DFT results

Calculations on SiH<sub>2</sub>I<sub>2</sub> on amorphous SiO<sub>2</sub> with 4.1 Si-CH<sub>3</sub> groups/nm² (coverage 0.69 per nm², intact) with ωB97M-V//r2SCAN+rVV10 (remark: not checked against measurements; one small patch, and a learned potential made the glass) yield an adsorption energy, negative when adsorption is favourable of -0.61 eV.
Calculations on a substrate-free HfO<sub>2</sub> film 8 cation layers thick, cut parallel to the (011) plane of the monoclinic P21/c crystal (with 1 × (O replaced by 2 Cl) on each face per 37 Å² cell) with one-shot HSE06 on r2SCAN+rVV10 orbitals and geometries (remark: not checked against measurements) yield a surface energy γ (mean of both faces, relative to the crystal and free HCl and H2O at 0 K) of 0.45 J/m2, a formation energy relative to bulk monoclinic P21/c and gas-phase HCl and H<sub>2</sub>O at 0 K of 132.0 meV per cation, a ΔE<sub>rxn</sub> per O exchanged for 2 Cl (clean-slab reference, HCl consumed, H<sub>2</sub>O formed, negative if favored) of -2.700 eV and a shift in bulk-based ionization potential from the bare-slab value (averaged over both surfaces) of 2.41 eV.
With a collision-limit estimate on PBE0-D3(BJ), we obtain for the gas-phase reaction MoCl5(OEt) → MoCl5 + OEt (remark: not checked against measurements) a maximum possible log10 k∞ at 200 °C, k∞ in s⁻¹ of 0.3, a maximum possible log10 k∞ at 300 °C, k∞ in s⁻¹ of 3.8 and a maximum possible log10 k∞ at 400 °C, k∞ in s⁻¹ of 6.2.
With r²SCAN, we obtain for an O atom (neighbours Ga at 1.86 Å (which has 4 O), In at 2.16 Å (5 O), Zn at 2.18 Å (4 O), In at 2.18 Å (4 O); 2.62 Å from the defect) at an O vacancy holding one H (charge +1; as H on metal; the missing O was bonded to 2 In and 1 Zn; nearest metals Zn at 1.9 Å, In at 2.1 Å, In at 2.3 Å, Ga at 3.2 Å and Ga at 3.3 Å) in amorphous InGaZnO<sub>4</sub> quenched at 270 K/ps (remark: not checked against measurements; a learned potential made the glass; without the cell's charged background, about 0.2 eV higher per unit of positive charge; with the core hole its sign may differ) an initial-state ΔBE(O 1s) vs. the O mean in the defect-free film of 0.47 eV and an initial-state O 1s core-level shift (CLS) from the same atom's binding energy in the pristine structure of 0.55 eV.